Simulation summary

RPBE ΔSCF on r2SCAN+rVV10 geometries gives a surface W atom (bonded to 10 W, and to C of the adsorbate; level with the adsorbate-free surface's top heavy atom; one of 3 alike) beside the adsorbed product of the step Ru(dmbd)(CO)3 → Ru(dmbd)(CO)2* + CO* (dmbd = 2,3-dimethylbutadiene) on clean W(110) (adsorption density 0.88 nm⁻²) (remark: its lab check passed, but had no case like this; the product may have lower forms) a W 4f7/2 binding energy (referenced to the Fermi level, calibrated to one measured line) of 31.17 eV and a W 4f7/2 binding energy shift relative to the substrate peak of -0.22 eV.
HSE06 ΔSCF on r2SCAN+rVV10 geometries gives a W atom (in Cl4W; bonded to 4 Cl, and to 2 O of the surface) of the adsorbed product of the step O-H* + O-WCl5* → (O)2WCl4* + HCl (earlier: WCl6 binds at O-H and loses Cl as HCl) on non-crystalline SiO2 carrying 4.1 OH per nm² of surface (adsorption density 0.69 nm⁻²) (remark: its lab check passed, but had no case like this; one small patch, and a learned potential made the glass; the surface is metastable, as it has a lower form; its calibration, in a metal, may not carry over; the product may have lower forms; less sure, as electrons probably drifted into a level that the hole pulls down; functionals disagree widely; less sure for a transition metal in a compound) a binding energy Eb of the tungsten 4f7/2 level with respect to the vacuum level of the surface without adsorbates (calibrated to one measured line) of 42.85 eV.
HSE06 ΔSCF on r2SCAN+rVV10 geometries predicts that a W atom (in C6O5W; bonded to 6 C, and to Al of the surface) of reacted W(CO)6 (split into C6O5W (on Al and N) and O (on Al)) on bare (10-10) face of AlN (adsorption density 1.08 nm⁻²) (remark: its lab check passed, but had no case like this; its calibration, in a metal, may not carry over; other products may be lower; less sure for a transition metal in a compound) has a binding energy Eb of the tungsten 4f7/2 level with respect to the vacuum level of the surface without adsorbates (calibrated to one measured line) of 36.47 eV.
PBEsol ΔSCF on r2SCAN+rVV10 geometries predicts that a W atom (bonded to 5 Cl, and to 3 Cu of the surface) of intact adsorbed WCl5 on clean Cu(111) (adsorption density 1.14 nm⁻²) (remark: its lab check passed, but had no case like this; may be in another magnetic state; its calibration, in a metal, may not carry over; less sure for a transition metal in a compound) has a W 4f7/2 binding energy (referenced to the Fermi level, calibrated to one measured line) of 31.76 eV.
r2SCAN ΔSCF predicts that a W atom (bonded to 2 O at 2.20 to 2.35 Å, 9 W at 2.66 to 3.27 Å and 1 Al at 2.70 Å; bonded to the added Al; in the electrode's outer plane) at Al on W's site (in the electrode's outer plane) in a stack of amorphous HfO2 between W(110) electrodes with 6.2 more O per nm² (remark: atoms' shifts narrowly missed their lab check; one small model of the interface; the stack has a lower, rebuilt form) has a W 4f7/2 BE (vs. EF, calibrated to one measured line) of 30.99 eV and a W 4f XPS chemical shift from the mean line of the electrode interior in the defect-free stack of -0.08 eV.